With B2GP-PLYP-D3(BJ)//ωB97X-D3(BJ), we obtain for the gas-phase dissociative electron attachment e⁻ + HfCpCl2 → HfCl2 + Cp⁻ (remark: not checked against measurements; spin-contaminated) a thermochemical threshold energy at 0 K of 2.96 eV.
Calculations on an ordered monolayer of the thiol C18H38S (R-SH → RS* + ½ H2, R = octadecyl) on bare Au(111) (3.92 molecules per nm², 2 per cell) with rev-vdW-DF2 (remark: this kind of calculation missed its lab check; without the metal adatoms that real thiolates bind; without the herringbone reconstruction) yield a monolayer thickness (from the uncoated surface's top atom to the molecules', not counting H) of 17.5 Å.
Calculations on a F-for-As substitution in cubic boron monoarsenide (uncharged defect, fluorine relaxed away from the ideal site) with HSE06 (partly with r2SCAN force constants) + T-matrix and Boltzmann transport (remark: the same calculation in r2SCAN missed its lab check; from a small supercell, whose images affect the defect strongly) yield a threshold defect concentration (lowering the lattice thermal conductivity at 300 K by 10%) of 2.7e+17 cm⁻³ and a threshold defect concentration (lowering the lattice thermal conductivity at 300 K by 50%) of 2.7e+18 cm⁻³.
With r2SCAN on HSE06 geometries, we obtain for a C-for-O substitution in zinc(II) oxide (charge +1, spin 3/2, about C3v symmetry, nucleus: Zn with 4 O at 1.96 to 1.99 Å, 3.81 Å from the atom with the most spin, mean of 6 alike) (remark: this charge is never the stable one) a net spin on the atom (in its Voronoi cell) of -0.001 electrons.
With rev-vdW-DF2//r2SCAN+rVV10, we obtain for the reaction O-H* + HfI4 → O-HfI3* + HI on β-Si3N4(0001) with 6.0 OH/nm² and 6.0 NH/nm² (1.50 nm² of surface per supercell) (remark: r2SCAN+rVV10 missed its lab check on barriers; a lower path may exist; includes a surface proton's move; the slab has a lower form) an activation barrier (from the adsorbed state) of 1.52 eV.
Calculations on an In atom (bonded to 4 O; 3.37 Å from the defect) at an O vacancy (charge +2; the missing O was bonded to 2 In and 1 Ga; nearest metals Ga at 2.1 Å, In at 2.5 Å, In at 2.5 Å, Ga at 2.6 Å and Ga at 3.3 Å) in amorphous InGaZnO4 with LAK on r2SCAN geometries (remark: such values missed their lab check, which had only other elements; a learned potential made the glass; the sign means little, as η is near 1) yield a quadrupole coupling C_Q of ¹¹⁵In of 176 MHz.
Calculations on PF* dissociation to F* and P* on the Rh(211) surface with harmonic transition-state theory on optB88-vdW//rev-vdW-DF2 (remark: the same calculation in rev-vdW-DF2 missed its lab check on barriers) yield a log10 of the forward rate constant in s⁻¹ (200 °C) of 4.0, a log10 of the forward rate constant in s⁻¹ (300 °C) of 5.5, a log10 of the forward rate constant in s⁻¹ (400 °C) of 6.7 and a log10 of the backward rate constant in s⁻¹ (300 °C, per site at unit coverages) of 4.7.
Calculations on Pca2₁ ZrO2 with 9.38% Ge on the cation sites (cell and ions relaxed to zero stress, single Zr29Ge3O64 SQS cell, single-domain state, 1 along the long axis, 3 along P measured from the fluorite phase) with HSE06 hybrid DFT (remark: not checked against measurements; the polar phase is strongly distorted) yield a piezoelectric constant d33,f of a clamped film (along c) of -8.21 pm/V.
With transition-state theory on optB88-vdW//r2SCAN+rVV10, we obtain for the reaction [C4H10O3P]H* + Hf(NMe2)4 → [C4H10O3P]Hf(NMe2)3* + HNMe2 (Hf(NMe2)4 = tetrakis(dimethylamido)hafnium) at a full inhibitor layer of butylphosphonic acid (bound by BuPO3H2 → PC4H10O3* + ½ H2; 5.4 per nm²), less one molecule per cell, on clean (110) surface of tungsten (1.48 nm² surface unit cell, gas-phase pressure of 10 Pa) (remark: not checked against measurements; a chelated product may be lower; a product has no bond to the surface, and might desorb; the reference layer relaxed to a lower form; with estimated vibrations) a log10 of the reverse rate constant in s⁻¹ (250 °C) of 10.7.
With DD-r2SCAN, we obtain for As on Hf's site in monoclinic HfO2 [P21/c] (net spin 1 μB at charge 0 and 0 μB at charge -1) (remark: one charge is never the lowest (negative U); the host also self-traps holes; such values missed their lab check) a vertical emission energy if radiative (hole capture at charge -1) of 1.26 eV and a vertical photoionization energy (hole release from charge 0) of 3.62 eV.
Calculations on the gas-phase reaction GeF3Cl → GeF2Cl + F with ωB97M-V//PBE0-D3(BJ) yield a bond dissociation enthalpy at 298 K of 504.7 kJ/mol, a Gibbs energy of reaction at 298 K and 1 bar of 459 kJ/mol, a Gibbs energy of reaction at 500 K and 1 bar of 427 kJ/mol and a Gibbs energy of reaction at 700 K and 1 bar of 396 kJ/mol.
With ωB97M-V//r2SCAN+rVV10, we obtain for the reaction O-BCl2* + NH3 → O-BCl(NH2)* + HCl (co-reactant's ligand exchange; following O-H* + BCl3 → O-BCl2* + HCl; the grafted B is bonded to one O of the surface) on α-cristobalite SiO2(101) with 4.9 single Si-OH groups per nm² (slab model with a 1.63 nm² lateral cell) (remark: r2SCAN+rVV10 missed its lab check on barriers; other bonds change too) an overall barrier (largest rise from any state to a later one, desorption included) of 1.13 eV.
With r2SCAN-D4//PBE0-D3(BJ), we obtain for the gas-phase reaction Sn(NMe2)4 + H2O → Sn(NMe2)3(OH) + HNMe2 (remark: not checked against measurements; the reactants first form a complex; the barrier from the reactants' complex may be much higher) an activation enthalpy at 298 K (one step, from separated reactants) of -20.3 kJ/mol.
With B2GP-PLYP-D3(BJ)//ωB97X-D3(BJ), we obtain for the gas-phase ion-pair formation e⁻ + SnMe3(OSiH3) → SnMe3⁺ + SiH3O⁻ + e⁻ (remark: not checked against measurements) a thermochemical threshold energy at 0 K of 7.55 eV.
Calculations on H_i in a-Ga-Zn-O (Ga:Zn = 2:1) (EF at CBM, ½H2 as reference state, 168-atom structure no. 5) with r2SCAN meta-GGA (remark: a learned potential made the glass; not checked against measurements; includes a lasting rearrangement of the glass) yield a formation energy at the most stable site (charge -1, as a hydroxyl beside two trapped electrons) of -0.29 eV.
With r2SCAN+rVV10 on rev-vdW-DF2 geometries, we obtain for an ordered monolayer of the carboxylic acid C11H5F17O2 (R-COOH → RCOO* + ½ H2, R = 1H,1H,2H,2H-perfluorodecyl) on bare (100) surface of TiN (coverage 3.74 molecules nm⁻², 2 per surface cell) (remark: not checked against measurements) a reaction energy per molecule (from the uncoated surface and the gas, negative if favourable) of -3.33 eV and a work function of the uncoated surface of 2.80 eV.
With HSE06 hybrid DFT, we obtain for H at an interstitial site next to H at an interstitial site in rhombohedral perovskite lanthanum aluminum oxide (minimum-energy configuration at every charge state) (remark: rough, as the host's stress is far from linear; not checked against measurements) a lowest principal value of the elastic dipole (positive if it expands the crystal) (charge 0) of 0.8 eV, a middle principal value of the elastic dipole (positive if it expands the crystal) (charge 0) of 12.3 eV and a highest principal value of the elastic dipole (positive if it expands the crystal) (charge 0) of 16.9 eV.
With PBEsol ΔSCF on r2SCAN+rVV10 geometries, we obtain for an O atom (bonded to 2 Si of the surface) of reacted N2O (split into N2 (with no bond to the surface) and O (on Si)) on adsorbate-free Si(100) with buckled Si-Si dimers in a p(2×2) arrangement (adsorbate coverage of 0.85 per nm²) (remark: other products may be lower) a core-level O 1s binding energy (from the vacuum level of the adsorbate-free surface, calibrated to one measured line) of 536.23 eV.
With r2SCAN+rVV10//rev-vdW-DF2, we obtain for Si2Cl6 on the Si-terminated C49-TiSi2(021) surface (a < c < b) (remark: the same calculation in rev-vdW-DF2 missed its lab check on binding energies) a harmonic free energy of adsorption at 10 Pa (200 °C) of 0.83 eV, a harmonic free energy of adsorption at 10 Pa (300 °C) of 1.09 eV and a harmonic free energy of adsorption at 10 Pa (400 °C) of 1.34 eV.
Calculations on the gas-phase dissociation Al(NEtMe)2⁺ → Al(NEtMe) + NEtMe⁺ (rearranged) with ωB97M-V//ωB97X-D3(BJ) (remark: not checked against measurements) yield a dissociation energy at 0 K of 1.49 eV.
Calculations on a Ga atom (bonded to 4 O at 1.83 to 1.87 Å) (the highest in coupling of 3 such) in a-Ga2O3 (melt-quench model no. 4, without defects) with r2SCAN meta-GGA (remark: such values missed their lab check; a learned potential made the glass) yield a quadrupole coupling C_Q of ⁷¹Ga of 31.2 MHz and a field-gradient asymmetry η of 0.33.
Calculations on the gas-phase reaction GeH2(PMe3) → GeH2 + PMe3 with CCSD(T)//PBE0-D3(BJ) (remark: not checked against measurements) yield a bond dissociation enthalpy at 298 K of 138.9 kJ/mol.
Calculations on Pca2₁ ZrO2 with 6.25% Si on the cation sites ((111) film with εxx = εyy = +1% in the film plane, one quasirandom Zr30Si2O64 supercell, monodomain, index 1 for the long axis, index 3 for the polarization direction relative to fluorite) with DFT-LDA (remark: not checked against measurements) yield an elastic constant C11 of 306 GPa, an elastic constant C22 of 353 GPa, an elastic constant C33 of 376 GPa, an elastic constant C23 of 126 GPa, an elastic constant C13 of 109 GPa and an elastic constant C12 of 108 GPa.
Calculations on the reaction HCl(g) → HCl(surface, split or whole) on OH/H2O-terminated GaN(0001) (3:1, one ligand on every top Ga) after HCl adsorption at 7.6 nm⁻² (periodic surface cell, 1.05 nm² in area) with r2SCAN+rVV10 (remark: not checked against measurements; a rebuilt layer, which a real surface needn't reach; the polar slab has an unscreened field; the starting surface has a lower form) yield a mean reaction energy (from zero up to this coverage) of -1.07 eV and a mean reaction energy (from 5.7 per nm² up to this coverage) of 0.00 eV.
Calculations on a shorted capacitor of polar (Pca21) Hf0.5Zr0.5O2 (001) between Mo(110) electrodes (8 cation planes thick, ordered alloy, at +2% biaxial strain, bcc Mo strained to fit the film, abrupt single-domain model, polarization counted from cubic fluorite) with RPBE on r2SCAN+rVV10 geometries (remark: the same calculation in r2SCAN+rVV10 missed its lab check; includes any change in the interface's bonding) yield a change in the electron barrier on polarization switching (pointing away from the electrode minus toward it) of 0.09 eV.
Calculations on gaseous ReOBr (name: bromooxorhenium) with binary-encounter-Bethe (BEB) theory on Hartree-Fock orbitals with an ωB97M-V threshold (remark: not checked against measurements; Hartree-Fock's electronic state may differ from DFT's) yield a total electron-impact ionization cross section at 10 eV of 0.0734 Å², a total electron-impact ionization cross section at 12 eV of 0.438 Å², a total electron-impact ionization cross section at 15 eV of 1.65 Å², a total electron-impact ionization cross section at 20 eV of 3.98 Å², a total electron-impact ionization cross section at 30 eV of 6.96 Å² and a total electron-impact ionization cross section at 50 eV of 9.25 Å².
With optB88-vdW//rev-vdW-DF2, we obtain for the dissociation of adsorbed CH3NCCH2 into adsorbed CH3N and adsorbed CH2C on the Ru/Si-terminated (110) surface of CsCl-type RuSi (remark: not checked against measurements) a reaction energy (each species adsorbed separately) of -0.49 eV.
Calculations on a Ga atom (bonded to 4 O at 1.83 to 1.88 Å; 5.3 Å into the β-Ga2O3 from the interface) in a stack of a-SiO2/(010) β-Ga2O3 heterostructure with HSE06 ΔSCF (remark: atoms' shifts narrowly missed their lab check; one small model of the interface) yield a core-level Ga 2p binding-energy shift (relative to the mean line inside the β-Ga2O3) of 0.14 eV.
With RPBE//rev-vdW-DF2, we obtain for the surface reaction SiHI* → SiI* + H* on the Ni-terminated δ-Ni2Si(100) surface (axes b < a < c) an activation barrier from the adsorbed reactant of 0.26 eV.
Calculations on the gas-phase reaction TaCl2(OiPr)3 → TaCl2(OiPr)2 + OiPr with PBE0-D3(BJ) yield a Ta-O distance to the leaving ligand in the reactant of 1.849 Å, a total Wiberg-Mayer bond order to the leaving ligand of 1.08, a relaxed force constant of the bond that breaks of 434 N/m, a Bader charge on the leaving ligand in the reactant of -0.53 e and an electronic dissociation energy to unrelaxed fragments of 511 kJ/mol.
Calculations on wurtzite GaN alloyed with Sr and Zr at 25% and 25% of the cation sites, respectively (fully relaxed, single Ga24Sr12Zr12N48 SQS, single domain) with r2SCAN meta-GGA (remark: not checked against measurements) yield an elastic constant C11 of 178 GPa, an elastic constant C12 of 101 GPa, an elastic constant C13 of 91 GPa, an elastic constant C33 of 147 GPa and an elastic constant C44 of 52 GPa.
With rev-vdW-DF2, we obtain for the elementary step CH3CHCH* → CH3CHC* + H* at the Al/Co-terminated (110) surface of CoAl (remark: this method missed its lab check) an activation barrier from the adsorbed reactant of 0.35 eV.